At the r2SCAN+rVV10 level, a shorted capacitor of polar (Pca21) Hf0.5Zr0.5O2 (111) between Rh(111) electrodes (6 cation planes thick, ordered alloy, fcc Rh strained to fit the film, abrupt single-domain model, polarization counted from cubic fluorite, at the interface that the polarization points toward) (remark: not checked against measurements) shows an areal density of contacts from the film's Hf to the electrode's Rh of 13.3 per nm², a shortest length of contacts from the film's Hf to the electrode's Rh of 2.91 Å and a mean length of contacts from the film's Hf to the electrode's Rh of 3.24 Å.